Computed values

At the LDA level, AgIn3 (P-6m2) shows a mean density of states in a window of roughly ±0.2 eV centred on EF of 0.404 states/eV per atom and an average vF of 10.34 10⁵ m/s. At the PBEsol level, monoclinic WMoGeSi3 (Cm) ((001) in-plane biaxial strain of +1%) shows a mean density of states in a window of roughly ±0.2 eV centred on EF of 0.115 states/eV per atom, a strain energy of 4.123 meV per atom and an average in-plane stress (tensile positive) of 4.801 GPa. According to BLYP, trigonal CrMoN2 (P-3m1) has a mean density of states in a window of roughly ±0.2 eV centred on EF of 0.736 states/eV per atom, an average vF of 4.038 10⁵ m/s, an isotropic shear modulus μ (Hill approximation) of 197.3 GPa, an isotropic Young's modulus in the Voigt–Reuss–Hill (VRH) scheme of 488.3 GPa, a stiffness matrix element C11 of 518.1 GPa and a stiffness matrix element C12 of 164.6 GPa. According to PBE, TiFe (Pm-3m) (remark: doubtful) has a mean density of states in a window of roughly ±0.2 eV centred on EF of 0.272 states/eV per atom. According to PBEsol, PdPtSn2 (Pmn21) (on the lattice of PdNiSn2) has a mean density of states in a window of roughly ±0.2 eV centred on EF of 0.225 states/eV per atom. At the SCAN level, hexagonal Rb2CdHfTe4 (P-6m2) (remark: doubtful) shows a mean density of states in a window of roughly ±0.2 eV centred on EF of 0.640 states/eV per atom. At the LDA level, tetragonal MnFeNi6 (P4/mmm) shows a mean density of states in a window of roughly ±0.2 eV centred on EF of 0.887 states/eV per atom, a spin polarization P close to the Fermi level of -18.12 % and a largest atomic spin magnetic moment of 2.963 Bohr magnetons. According to LDA, orthorhombic Ti2CuAl (Pmmm) has a mean density of states in a window of roughly ±0.2 eV centred on EF of 0.953 states/eV per atom and an average vF of 3.289 10⁵ m/s. According to PBE, cubic iron (Fe) (Fm-3m) ((110) in-plane biaxial strain of +4.5%) has a mean density of states in a window of roughly ±0.2 eV centred on EF of 1.125 states/eV per atom, an average vF of 3.123 10⁵ m/s, a spin polarization P close to the Fermi level of -66.81 % and a largest atomic spin magnetic moment of 2.595 Bohr magnetons. As measured, unstrained Fe (γ (fcc), Fm-3m) has an ordered moment of 0.7 μB (for Fe, approximate, metastable γ-Fe at low temperature). According to PBE, Sc2BN3 (I4/mmm) has a mean density of states in a window of roughly ±0.2 eV centred on EF of 0.045 states/eV per atom, an isotropic shear modulus μ (Hill approximation) of 78.63 GPa, an isotropic Young's modulus in the Voigt–Reuss–Hill (VRH) scheme of 193.2 GPa, a stiffness matrix element C11 of 199.0 GPa, a stiffness matrix element C12 of 15.56 GPa and a stiffness matrix element C13 of 75.50 GPa. According to revPBE, orthorhombic CoNiGeSi (Pmn2_1) has a mean density of states in a window of roughly ±0.2 eV centred on EF of 0.412 states/eV per atom. At the LAK level, rhombohedral Hf2CN (R-3m) ((0001) in-plane biaxial strain of +1%) shows a mean density of states in a window of roughly ±0.2 eV centred on EF of 0.203 states/eV per atom and an average vF of 9.700 10⁵ m/s.